| formula | symmetry | system | theory | remark | result |
|---|---|---|---|---|---|
| ordered Zr0.5Ti0.5S2 | P2/m | under biaxial strain of +3% in the (100) plane | rev-vdW-DF2 | - | mean atomic volume 22 Å³ per atom |
| Ni3Zn | I4/mmm | - | vdW-DF | doubtful: it includes the strain energy of another functional's geometry | formation energy -0.1 eV per atom |
| WAg2Ni2 | C2/m | under biaxial strain of -2% in the (001) plane | mBEEF | - | N(E) within ~0.2 eV of EF 0.388 states/eV per atom |
| Ni2CuSn | P4/mmm | - | DFT (r2SCAN) | - | Debye temperature ΘD from the average sound velocity 376.1 K |